Task: estimate the scalar-relativistic r2SCAN result for the H–Ca pair (neutral atoms, isolated) (lowest unrestricted SCF solution located).
Answer: expectation value of the S² operator with the atoms 1.2 Å apart 0.75, expectation value of the S² operator with the atoms 1.3 Å apart 0.75, expectation value of the S² operator with the atoms 1.4 Å apart 0.75 and expectation value of the S² operator with the atoms 1.5 Å apart 0.75

Task: estimate the scalar-relativistic r2SCAN result for an isolated pair of neutral F and Au atoms (lowest electronic state found, spin-unrestricted).
Answer: expectation value of the S² operator with the atoms 0.25 Å apart 0.00, expectation value of the S² operator with the atoms 0.3 Å apart 0.00, expectation value of the S² operator with the atoms 0.35 Å apart 0.00, expectation value of the S² operator with the atoms 0.4 Å apart 0.00, expectation value of the S² operator with the atoms 0.45 Å apart 0.00 and expectation value of the S² operator with the atoms 0.5 Å apart 0.00

Q: What does scalar-relativistic r2SCAN give for the K–Ge pair (neutral atoms, isolated) (lowest unrestricted SCF solution located)?
A: The expectation value of the S² operator with the atoms 0.5 Å apart is 3.77, the expectation value of the S² operator with the atoms 0.6 Å apart is 3.76, the expectation value of the S² operator with the atoms 0.7 Å apart is 3.76, the expectation value of the S² operator with the atoms 0.8 Å apart is 3.76, the expectation value of the S² operator with the atoms 0.9 Å apart is 0.76 and the expectation value of the S² operator with the atoms 1 Å apart is 0.76.

Q: What does scalar-relativistic r2SCAN give for the Cr–Bi pair (neutral atoms, isolated) (lowest unrestricted SCF solution located)?
A: The expectation value of the S² operator with the atoms 0.3 Å apart is 3.75, the expectation value of the S² operator with the atoms 0.35 Å apart is 0.76, the expectation value of the S² operator with the atoms 0.4 Å apart is 0.76, the expectation value of the S² operator with the atoms 0.45 Å apart is 0.76, the expectation value of the S² operator with the atoms 0.5 Å apart is 0.75 and the expectation value of the S² operator with the atoms 0.6 Å apart is 0.76.

Q: What does scalar-relativistic r2SCAN give for the Rh–Ba pair (neutral atoms, isolated) (lowest unrestricted SCF solution located)?
A: The expectation value of the S² operator with the atoms 0.8 Å apart is 3.76, the expectation value of the S² operator with the atoms 0.9 Å apart is 0.75, the expectation value of the S² operator with the atoms 1 Å apart is 0.76, the expectation value of the S² operator with the atoms 1.1 Å apart is 0.76, the expectation value of the S² operator with the atoms 1.2 Å apart is 0.75 and the expectation value of the S² operator with the atoms 1.3 Å apart is 0.75.

Task: estimate the scalar-relativistic r2SCAN result for the S–Ga pair (neutral atoms, isolated) (lowest unrestricted SCF solution located).
Answer: expectation value of the S² operator with the atoms 0.2 Å apart 3.76, expectation value of the S² operator with the atoms 0.25 Å apart 3.76, expectation value of the S² operator with the atoms 0.3 Å apart 0.76, expectation value of the S² operator with the atoms 0.35 Å apart 3.75, expectation value of the S² operator with the atoms 0.4 Å apart 3.75 and expectation value of the S² operator with the atoms 0.45 Å apart 0.77

Q: What does scalar-relativistic r2SCAN give for the Be–Nb pair (neutral atoms, isolated) (lowest unrestricted SCF solution located)?
A: The expectation value of the S² operator with the atoms 0.8 Å apart is 0.76, the expectation value of the S² operator with the atoms 0.9 Å apart is 0.77, the expectation value of the S² operator with the atoms 1 Å apart is 0.78, the expectation value of the S² operator with the atoms 1.1 Å apart is 0.80, the expectation value of the S² operator with the atoms 1.2 Å apart is 0.84 and the expectation value of the S² operator with the atoms 1.3 Å apart is 0.94.

Q: What does scalar-relativistic r2SCAN give for an isolated pair of neutral Zn and Re atoms (lowest electronic state found, spin-unrestricted)?
A: The expectation value of the S² operator with the atoms 0.8 Å apart is 0.76, the expectation value of the S² operator with the atoms 0.9 Å apart is 0.76, the expectation value of the S² operator with the atoms 1 Å apart is 0.76, the expectation value of the S² operator with the atoms 1.1 Å apart is 0.77, the expectation value of the S² operator with the atoms 1.2 Å apart is 0.78 and the expectation value of the S² operator with the atoms 1.3 Å apart is 0.78.